First-principles data

amorphous LaScO₃ was studied in r2SCAN+rVV10 (remark: a learned potential made the glass), where its density d equals 5.29 g/cm3.
Within r2SCAN, amorphous Si72Al19B9 oxynitride with 65% N (remark: a learned potential made the glass) is found to have a static dielectric constant of 7.349.
Within r2SCAN+rVV10, amorphous Hf-Bi-Si-O (cation ratio Hf:Bi:Si = 54:28:18) (remark: a learned potential made the glass; this method failed its lab check; its conductivities tend to be low) is found to have an Allen-Feldman thermal conductivity at 100 K of 0.329 W/mK, an Allen-Feldman thermal conductivity at 150 K of 0.446 W/mK, an Allen-Feldman thermal conductivity at 200 K of 0.534 W/mK, an Allen-Feldman thermal conductivity at 250 K of 0.598 W/mK, an Allen-Feldman thermal conductivity at 400 K of 0.701 W/mK and an Allen-Feldman thermal conductivity at 500 K of 0.733 W/mK.
amorphous germanium-arsenic-sulfur (31 at.% Ge, 31 at.% As and 38 at.% S) was studied in r2SCAN+rVV10 (remark: a learned potential made the glass), where its clamped-ion relative permittivity equals 9.34 and its static dielectric constant equals 13.5.
A Zr_Hf center in amorphous Al₂HfO₅ was studied in HSE06 (remark: this method failed its lab check; a learned potential made the glass; the carrier often lies away from the defect), where its CTL standard deviation across sites, (+1/0), relative to E_VBM equals 0.25 eV.
Within HSE06, a C_O center in amorphous La₂Hf₂O₇ (mean over sites) (remark: this method missed its lab check; a learned potential made the glass) is found to have a +2 → +1 charge transition level above the valence band top, atoms fixed in the relaxed structure of charge state +2 of 4.16 eV, an E_CBM − ε_vert(+2→+1) of 1.17 eV, a +1 → +2 charge transition level above the valence band top, atoms fixed in the relaxed structure of charge state +1 of 1.72 eV, an E_CBM − ε_vert(+1→+2) of 3.62 eV, a +1 → 0 charge transition level above the valence band top, atoms fixed in the relaxed structure of charge state +1 of 4.44 eV and an E_CBM − ε_vert(+1→0) of 0.89 eV.
Within HSE06, a N_O center in amorphous Nb₂O₅ (remark: this method failed its lab check; a learned potential made the glass) is found to have a CTL standard deviation across sites, (+1/0), relative to E_VBM of 0.36 eV, a CTL standard deviation across sites, (0/-1), relative to E_VBM of 0.19 eV and a CTL standard deviation across sites, (+1/-1), relative to E_VBM of 0.26 eV.
Within r2SCAN with HSE06's shift, amorphous Al-Si-O (cation ratio Al:Si = 62:38) (remark: a learned potential made the glass) is found to have a calculated E_Tauc of 6.158 eV and a refractive index (633 nm) of 1.584.
Within r2SCAN+rVV10, amorphous Al36Si34Y30 oxynitride with 11% N (remark: a learned potential made the glass) is found to have a Cahill-Pohl minimum thermal conductivity at 300 K of 1.1 W/mK, a high-temperature k_min from the Cahill model of 1.3 W/mK, a longitudinal sound velocity of 6.39 km/s and a v_T of 3.43 km/s.
amorphous Ta-Al-Zr-O (cation ratio Ta:Al:Zr = 39:37:24) was studied in r2SCAN+rVV10 (remark: a learned potential made the glass; this method failed its lab check; its conductivities tend to be low), where its Allen-Feldman thermal conductivity at 600 K equals 1.00 W/mK.
Within r2SCAN, amorphous Ti-Nb-Te-O (cation ratio Ti:Nb:Te = 19:11:70) (remark: a learned potential made the glass) is found to have a static dielectric constant of 26.716.
amorphous Si-Ta-O (cation ratio Si:Ta = 68:32) was studied in HSE06 (remark: a learned potential made the glass), where its calculated E_g (with band tails) equals 5.311 eV.